Computed values

1. Pb2AsTaO6 in Amm2, No. 38, -1% uniaxial strain parallel to [001]: DFT-PBEsol ΔE vs. the undeformed cell 0.451 meV atom⁻¹, uniaxial tensile stress (negative in compression) -0.672 GPa
2. GaInP2 in Pmn2_1, No. 31, under +3% shear between [001] and [100]: DFT-PBEsol ΔE vs. the undeformed cell 2.055 meV atom⁻¹, τ 0.970 GPa
3. Nb2TaK3O9 in P4mm, No. 99, uniaxially strained by +3% along [110], zero transverse strain: MACE-MPA-0 (machine-learned potential) ΔE vs. the undeformed cell 10.33 meV atom⁻¹, uniaxial tensile stress (negative in compression) 8.008 GPa
4. InAg in P4/mmm, No. 123, biaxial ε_∥ = +2.4%, (001) plane: DFT (LDA) (remark: doubtful) ΔE vs. the undeformed cell 7.623 meV atom⁻¹
5. Ti3VO8 in C222, -3% uniaxial strain along [100]: PET-OMat-S (machine-learned potential) ΔE vs. the undeformed cell 5.088 meV atom⁻¹, uniaxial tensile stress (negative in compression) -4.503 GPa
6. Sn4S3Se in Imm2, No. 44, -3% uniaxial strain parallel to [100]: DFT (LDA) ΔE vs. the undeformed cell 5.022 meV atom⁻¹, uniaxial tensile stress (negative in compression) -2.243 GPa
7. BiSbSeTe2 in C2/m, No. 12, +3% equibiaxial strain in (100), other strain components zero: PET-MAD-S 1.6+D3(BJ) (machine-learned potential) ΔE vs. the undeformed cell 12.85 meV atom⁻¹, avg. in-plane stress (+ = tension) 1.939 GPa
8. scandium monotelluride in P6_3/mmc, No. 194, +2% uniaxial strain parallel to [0001]: AM05 ΔE vs. the undeformed cell 1.521 meV atom⁻¹, uniaxial tensile stress (negative in compression) 1.035 GPa
9. Zn7MgS8 in P3m1, No. 156, +3% equibiaxial strain in (0001), other strain components zero: MACE-MPA-0 (machine-learned potential) ΔE vs. the undeformed cell 17.23 meV atom⁻¹, avg. in-plane stress (+ = tension) 4.145 GPa
10. α-quartz silica in P3_221, No. 154, +2.4% equibiaxial strain in (10-10), other strain components zero: DFT-PBE ΔE vs. the undeformed cell 4.095 meV atom⁻¹, avg. in-plane stress (+ = tension) 2.259 GPa
11. niobium phosphide in I4_1md, No. 109, biaxial ε_∥ = +0.8%, (001) plane: DFT-PBE ΔE vs. the undeformed cell 2.237 meV atom⁻¹, avg. in-plane stress (+ = tension) 2.850 GPa
12. Ti2CaBaO6 in Imm2, No. 44, biaxial ε_∥ = -1%, (001) plane: DFT-PBEsol ΔE vs. the undeformed cell 2.947 meV atom⁻¹, avg. in-plane stress (+ = tension) -3.651 GPa